Simulation summary

crystal; symmetry; system; functional; remark; surface energy σ [J/m2]
HfPtCuIn; F-43m; (110) surface, 9.1 Å film; PET-OMat-S (machine-learned potential); -; 1.32
Ga4NiTi5 (110) surface; P4/mmm, no. 123; thickness t = 3.9 Å; MACE-MPA-0 (machine-learned potential); -; 1.45
ZnCuRhHf (110) surface; F-43m, no. 216; thickness t = 10.9 Å; DFT (LDA); doubtful: it includes the strain energy of another functional's geometry; 1.90
AuPt5 (110) surface; P4/mmm, no. 123; thickness t = 5.9 Å; DFT-HSE06; doubtful: it includes the strain energy of another functional's geometry; 1.85
CaBe2Ge2-type Ni2CeAs2 (100) surface; -; thickness t = 4.2 Å; DFT-r2SCAN; -; 0.93
AgIrLa2 (11-20) surface; R-3m, no. 166; thickness t = 12.6 Å; DFT-HSE06; doubtful: it includes the strain energy of another functional's geometry; 0.89
Au4HfSc (010) surface; C2/m, no. 12; thickness t = 7.0 Å; DFT-r2SCAN; -; 1.90
Ni4PdS8 (001) surface; F-43m, no. 216; thickness t = 14.2 Å; DFT-PBEsol; -; 0.43
AlAg8 (001) surface; I4/mmm, no. 139; thickness t = 4.1 Å; optB88-vdW; doubtful: it includes the strain energy of another functional's geometry; 1.19
PdYGe2 (001) surface; Cmcm, no. 63; thickness t = 8.5 Å; DFT-PBEsol; -; 1.03
SnInI3 (110) surface; C2/m, no. 12; thickness t = 8.6 Å; MACE-MPA-0+D3(BJ) (machine-learned potential); -; 0.22
ScAsTe (010) surface; Pnma, no. 62; thickness t = 3.9 Å; DFT (LDA); doubtful: it includes the strain energy of another functional's geometry; 0.89
MgBaH4 (110) surface; Cmcm, no. 63; thickness t = 11.8 Å; DFT-HSE06; -; 0.54
ZnCa5O6 (010) surface; C2/m, no. 12; thickness t = 5.0 Å; DFT (LDA); doubtful: it includes the strain energy of another functional's geometry; 1.81
ZnK4Sb2 (10-10) surface; R-3m, no. 166; thickness t = 6.9 Å; DFT-r2SCAN; -; 0.44
CuNiHfMg (110) surface; F-43m, no. 216; thickness t = 6.6 Å; SevenNet-0 (machine-learned potential); -; 1.31